First-principles data

the reaction AlH2F* → AlHF* + H* on Al-terminated RuAl(100) | r²SCAN+rVV10//rev-vdW-DF2 (remark: the same calculation in rev-vdW-DF2 missed its lab check) | energy barrier for the surface reaction from the adsorbed initial state 1.30 eV | TS energy vs. gas-phase reactant -1.36 eV
PH3 adsorbed on Co(0001) | detailed balance with unit sticking on RPBE//rev-vdW-DF2 (remark: the same calculation in rev-vdW-DF2 missed its lab check on binding energies; some starts fell apart, so it may be short-lived) | log₁₀ of the desorption rate coefficient in s⁻¹ at 200 °C 8.2 | log₁₀ of the desorption rate coefficient in s⁻¹ at 300 °C 9.4 | log₁₀ of the desorption rate coefficient in s⁻¹ at 400 °C 10.2
an adlayer of CHC on Si-terminated MnP-type RhSi(011) (axes b < a < c), 1.58 nm² cell | optB88-vdW//rev-vdW-DF2 (remark: not checked against measurements) | integral formation energy per adsorbate at 0.6 nm⁻², CH4(g)/H2(g) references 3.35 eV | integral formation energy per adsorbate at 2.5 nm⁻², CH4(g)/H2(g) references 3.32 eV | integral formation energy per adsorbate at 3.2 nm⁻², CH4(g)/H2(g) references 3.47 eV | integral formation energy per adsorbate at 8.8 nm⁻², CH4(g)/H2(g) references 3.81 eV | integral formation energy per adsorbate at 10.1 nm⁻², CH4(g)/H2(g) references 3.86 eV
amorphous InZnO_x (In/Zn = 1/2), O atom (bonded to 1 In and 3 Zn; 3.28 Å from the defect) at an O vacancy holding two H (charge 0; as two H on metals; the missing O was bonded to 4 In; nearest metals In at 2.3 Å, In at 2.6 Å, In at 2.6 Å, In at 2.8 Å and Zn at 3.0 Å) | LAK on r²SCAN geometries (remark: such values missed their lab check; a learned potential made the glass) | ¹⁷O quadrupole coupling constant (C_Q) -2.26 MHz
amorphous InGaO_x (In/Ga = 3/1), Ga atom (bonded to 4 O; 3.18 Å from the defect) at interstitial H (charge -1; as H on metal; nearest metals In at 1.9 Å, In at 2.0 Å, Ga at 2.8 Å, Ga at 3.2 Å and In at 3.4 Å) | LAK on r²SCAN geometries (remark: such values missed their lab check; a learned potential made the glass; usually not the lowest form at this charge; the sign means little, as η is near 1) | C_Q(⁷¹Ga) -17.8 MHz
the aqueous equilibrium [Sb(C2H3O2)(OH)2(H2O)] ⇌ [Sb(C2H3O2)(OH)3]⁻ + H⁺, ligand, in any protonation state: acetate | ωB97M-V/SMD//B3LYP-D4 with no outer waters and a literature proton hydration energy (remark: this method missed its lab check; the method's mean absolute error on like measurements is 4.1 log units) | acid dissociation exponent at 25 °C 5.9 | standard Gibbs free energy of reaction at 25 °C 33.6 kJ mol⁻¹
reaction Ru(C2H5)Cp(CO)2* → Ru(CH3CH)Cp(CO)2* + H* on Ru(0001) precovered with 3.8 NH per nm², surface cell area 1.59 nm² | RPBE//rev-vdW-DF2 (remark: the reactant is unbound in this method, so this means little) | energy barrier for the surface reaction from the adsorbed initial state 0.68 eV
Mo(110) (clean surface), reaction [O]* + Mo(NMe2)4 → NMe2* + [O]Mo(NMe2)3 (Mo(NMe2)4 = tetrakis(dimethylamido)molybdenum) at a full inhibitor layer of acetic acid (bound by AcOH → C2H3O* + O* + ½ H2; 3.9 per nm²), in-plane cell area 1.54 nm², pressure of the gas 10 Pa | transition-state theory on optB88-vdW//r²SCAN+rVV10 (remark: not checked against measurements; from a constrained structure, not a true saddle; the adsorbed precursor is ionized, so this holds only at about one per cell; the true top may be higher; with estimated vibrations) | log10 of the first-order rate constant for reaction of the adsorbed species, in s⁻¹, at 250 °C -5.1
gaseous Si(NEt2)(OMe)3, name: (diethylamino)trimethoxysilane | ωB97X-D3(BJ) | zero-point energy 7.367 eV
gaseous WF2Cl3⁻, triplet, anion of: trichlorodifluorotungsten | ωB97X-D3(BJ) | maximum Cl-W-F angle 120 degrees | angle subtended at W by two F atoms 121 degrees
diamond-cubic germanium in Fd-3m, S_Ge | DD-RSH-CAM (remark: an unsure finite-size correction; this method missed its lab check on levels) | ZPL (h⁺ capture at q = 0) 0.40 eV | structural relaxation energy after a defect of charge 0 captures a hole 0.10 eV | ⟨ħω⟩ (h⁺ capture, initial q = 0) 25 meV | HR factor S, lower limit (h⁺ capture, charge state 0) 3.9 | ΔEb (classical, nonradiative hole capture, q = 0) 0.24 eV | free-to-bound emission peak (radiative hole capture, initial q = 0) 0.31 eV
clean Si(111)-2×2 with adatoms, reaction B2H6(g) → BH3* + BH3(g) (dissociative adsorption; one BH3 stays on the Si rest atom) at an adatom and the nearest rest atom (bare Si and bare Si), 1.54 nm² cell | RPBE//r²SCAN+rVV10 (remark: not checked against measurements) | precursor-state adsorption energy before reaction (negative = bound) 0.17 eV | reaction energy ΔE, separated reactants → separated products 0.71 eV
the gas-phase reaction P(NHtBu)3 → P(NHtBu)2 + NHtBu | ωB97M-V//PBE0-D3(BJ) (remark: not checked against measurements) | BDE at 298 K 319.5 kJ mol⁻¹ | Gibbs free energy of reaction at 298 K and 1 bar 252 kJ mol⁻¹ | Gibbs free energy of reaction at 500 K and 1 bar 204 kJ mol⁻¹ | Gibbs free energy of reaction at 700 K and 1 bar 157 kJ mol⁻¹
the gas-phase dissociative electron attachment e⁻ + SeH(OMe) → Se(OMe) + H⁻ | B2GP-PLYP-D3(BJ)//ωB97X-D3(BJ) (remark: not checked against measurements) | Eth (thermochemical, 0 K) 2.34 eV
β-silicon nitride, Bi_Si, net magnetization 1 μB (q = 0), 0 μB (q = -1), metastable geometry for q = 0 | DD-r²SCAN (remark: it has rearranged away from the named sites; one charge is never the lowest (negative U); such values missed their lab check) | vertical PL energy, conduction band electron captured by the defect at q = 0 3.57 eV | vertical excitation energy from the defect level to the CBM, initial charge state -1 5.53 eV | vertical emission energy for radiative hole capture at charge state -1 1.42 eV | vertical valence-band-to-defect transition energy, initial charge 0 3.38 eV
the reaction Sc(Me-amd)(Cp)* → Sc(Cp)* + Me-amd* on Al/Sc-terminated Al3Sc(111), Me-amd: N,N'-dimethylacetamidinate | rev-vdW-DF2 (remark: this method missed its lab check; no saddle, and the path may rise further) | activation energy along the proposed path, from the adsorbed reactant 0.64 eV